Calculations on LiMgHgSb in F-43m with PET-OMat-S (machine-learned potential) yield a min. optical phonon freq. at Γ (imag. as negative) of 66.20 cm^-1.

With HSE06, we obtain for RaCaSe2 in R-3m, No. 166 (in the RaPbSe2 lattice) (remark: without LO-TO splitting) a maximum zone-center phonon frequency (no LO-TO splitting) of 184 cm^-1.

Calculations on copper aluminum ditelluride (CuAlTe2) in I-42d, No. 122 with r2SCAN yield a V/N of 27.4 Å³ per atom.

Calculations on As2SSe2 in R-3m, No. 166 with LDA yield an enthalpy of formation of -0.21 eV/atom.

With GFN1-xTB (tight binding), we obtain for ordered Sn0.5Ge0.5 in R-3m, No. 166 ((0001) plane strained biaxially by +2%) a V/N of 29.3 Å³ per atom.

With r2SCAN, we obtain for TaNbAs2 in Pc a Voigt–Reuss–Hill shear modulus of 100.4 GPa, a Hill Young's modulus E_H of 254.1 GPa, a max. Γ phonon freq. (computed cell) of 285.2 cm^-1, a mixing energy relative to NbAs and TaAs in the I41md structure of -2.168 meV/atom, a ν_H of 0.265 and a v_L (polycrystal) of 5.587 km/s.

With SG4, we obtain for TiGeO4 in I-4m2 a static dielectric constant ε_0 of 17.1.

Calculations on KCu4P3 in R-3m, No. 166 with PBEsol yield a V/N of 16.9 Å³ per atom.

With r2SCAN, we obtain for CeAgGe in P63mc, No. 186 a net magnetization of 0.34 μB per atom.

Calculations on ZrMoSe4 in C2/m, No. 12 with optB86b-vdW (remark: doubtful: it includes the strain energy of another functional's geometry) yield an enthalpy of formation of -0.80 eV/atom.

With PET-MAD-S 1.6 (machine-learned potential), we obtain for CaTlAlS4 in Cmcm, No. 63 an enthalpy of formation of -1.23 eV/atom.

With HSE06+D3(BJ), we obtain for TiMoS3Se in P3m1, No. 156 (remark: without LO-TO splitting) a maximum zone-center phonon frequency (no LO-TO splitting) of 458 cm^-1.